Q: What does DFT-r2SCAN give for Sn3GeSi9C (space group Cm, #8)?
A: The GH is 52.88 GPa, the Hill Young's modulus EH is 130.1 GPa, the mixing enthalpy with respect to Cm Ge4Si9C and Cm Sn4Si9C is 6.083 meV per atom, the polycrystalline Poisson's ratio ν (Hill average) is 0.230, the longitudinal acoustic velocity (polycrystalline average) is 6.225 km/s and the isotropic aggregate VS is 3.686 km/s.

Task: estimate the MACE-MPA-0 (machine-learned potential) result for Cd3LiCsO4 (space group Cm, #8).
Answer: GH 23.65 GPa, Hill Young's modulus EH 62.53 GPa, polycrystalline Poisson's ratio ν (Hill average) 0.322, longitudinal acoustic velocity (polycrystalline average) 3.910 km/s, isotropic aggregate VS 2.004 km/s and Debye characteristic temperature from elastic data 260.2 K

Q: What does PET-OMat-S (machine-learned potential) give for MnFeNi5Ga (space group Amm2)?
A: The GH is 65.40 GPa, the Hill Young's modulus EH is 162.2 GPa, the highest Γ-point phonon frequency of the simulation cell is 283.4 cm^-1, the mixing enthalpy with respect to P-6m2 MnFe6Ga and P-6m2 MnNi6Ga is 6.140 meV per atom, the polycrystalline Poisson's ratio ν (Hill average) is 0.240 and the longitudinal acoustic velocity (polycrystalline average) is 4.726 km/s.

Task: estimate the PET-OMAD-S (machine-learned potential) result for MgCdZn3Te5 (space group Cm).
Answer: GH 17.75 GPa, Hill Young's modulus EH 46.88 GPa, polycrystalline Poisson's ratio ν (Hill average) 0.320, longitudinal acoustic velocity (polycrystalline average) 3.547 km/s, isotropic aggregate VS 1.823 km/s and Debye characteristic temperature from elastic data 195.2 K

Q: What does PET-OMAD-S (machine-learned potential) give for CuSnSb2 (space group I-42d)?
A: The GH is 5.69 GPa, the Hill Young's modulus EH is 16.46 GPa, the stiffness matrix element C11 is 54.07 GPa, the stiffness matrix element C12 is 49.60 GPa, the stiffness matrix element C13 is 49.98 GPa and the stiffness matrix element C33 is 57.89 GPa.

Q: What does DFT-PBEsol give for In6AlP7 (space group R3m)?
A: The GH is 33.66 GPa, the Hill Young's modulus EH is 86.89 GPa, the stiffness matrix element C11 is 120.9 GPa and the stiffness matrix element C12 is 46.78 GPa.

Q: What does PET-OMat-S (machine-learned potential) give for Al8Pt4RhIr (space group P2/m, #10)?
A: The GH is 85.63 GPa, the Hill Young's modulus EH is 218.6 GPa, the highest Γ-point phonon frequency of the simulation cell is 402.9 cm^-1, the mixing enthalpy with respect to R-3m RhPt2Al4 and R-3m IrPt2Al4 is 0.499 meV per atom, the polycrystalline Poisson's ratio ν (Hill average) is 0.276 and the longitudinal acoustic velocity (polycrystalline average) is 5.286 km/s.

Q: What does Stillinger-Weber (force field) give for ZnHgS2 (space group I-42d, #122)?
A: The GH is 23.06 GPa, the Hill Young's modulus EH is 62.74 GPa, the stiffness matrix element C11 is 101.8 GPa, the stiffness matrix element C12 is 63.19 GPa, the stiffness matrix element C13 is 61.97 GPa and the stiffness matrix element C33 is 95.86 GPa.

Task: estimate the EAM (force field) result for Cu3NiCo2 (space group P3m1, #156).
Answer: GH 60.37 GPa, Hill Young's modulus EH 158.5 GPa, stiffness matrix element C11 242.2 GPa, stiffness matrix element C12 120.5 GPa, stiffness matrix element C13 71.09 GPa and stiffness matrix element C33 261.1 GPa

Task: estimate the PET-OMat-S+D3(BJ) (machine-learned potential) result for Hg2ZnSeTe2 (space group Cm).
Answer: GH 15.53 GPa, Hill Young's modulus EH 41.74 GPa, polycrystalline Poisson's ratio ν (Hill average) 0.344, longitudinal acoustic velocity (polycrystalline average) 3.009 km/s, isotropic aggregate VS 1.468 km/s and Debye characteristic temperature from elastic data 156.7 K

Task: estimate the DFT-PBEsol result for Zn2AlSbO6 (space group R3, #146).
Answer: GH 96.33 GPa, Hill Young's modulus EH 249.4 GPa, stiffness matrix element C11 368.1 GPa, stiffness matrix element C12 159.0 GPa, stiffness matrix element C13 124.0 GPa and stiffness matrix element C33 292.6 GPa

Q: What does PET-OMAD-S (machine-learned potential) give for Au5Pd3Nb (space group Imm2, #44)?
A: The GH is 46.16 GPa, the Hill Young's modulus EH is 127.5 GPa, the highest Γ-point phonon frequency of the simulation cell is 197.1 cm^-1, the mixing enthalpy with respect to I4/mmm NbPd8 and I4/mmm NbAu8 is -74.39 meV per atom, the polycrystalline Poisson's ratio ν (Hill average) is 0.381 and the longitudinal acoustic velocity (polycrystalline average) is 3.872 km/s.

Q: What does MACE-MPA-0 (machine-learned potential) give for GaAlTa4Hf6C4 (space group Cm, #8)?
A: The GH is 63.60 GPa, the Hill Young's modulus EH is 168.0 GPa, the highest Γ-point phonon frequency of the simulation cell is 575.0 cm^-1, the mixing enthalpy with respect to P3m1 Hf3Ta2AlC2 and P3m1 Hf3Ta2GaC2 is 1.574 meV per atom, the polycrystalline Poisson's ratio ν (Hill average) is 0.321 and the longitudinal acoustic velocity (polycrystalline average) is 4.404 km/s.

Task: estimate the PET-OMat-S (machine-learned potential) result for Al2Zr6P (space group P-62m, #189).
Answer: GH 51.68 GPa, Hill Young's modulus EH 133.9 GPa, stiffness matrix element C11 177.1 GPa, stiffness matrix element C12 65.40 GPa, stiffness matrix element C13 88.39 GPa and stiffness matrix element C33 145.8 GPa

Task: estimate the PET-OMat-S+D3(BJ) (machine-learned potential) result for PtIBrCl (space group C2).
Answer: GH 10.33 GPa, Hill Young's modulus EH 26.16 GPa, highest Γ-point phonon frequency of the simulation cell 292.8 cm^-1, mixing enthalpy with respect to C2/c PtI2Br and C2/c PtBrCl2 1.302 meV per atom, polycrystalline Poisson's ratio ν (Hill average) 0.267 and longitudinal acoustic velocity (polycrystalline average) 2.234 km/s

Q: What does PET-OMat-S (machine-learned potential) give for Hg2MgBe2Se3Te2 (space group Cm)?
A: The GH is 19.24 GPa, the Hill Young's modulus EH is 50.57 GPa, the highest Γ-point phonon frequency of the simulation cell is 469.6 cm^-1, the mixing enthalpy with respect to Cm Hg2Be3Se3Te2 and Cm Hg2Mg3Se3Te2 is 38.22 meV per atom, the polycrystalline Poisson's ratio ν (Hill average) is 0.314 and the longitudinal acoustic velocity (polycrystalline average) is 3.464 km/s.